Calculated properties

Formula  Symmetry  System  Method  out-of-plane strain ε_⊥ for the (110) orientation [%]
SnZrPb2O6  No. 99  -0.5% biaxial strain in the (110) plane  GGA-PBEsol  0.397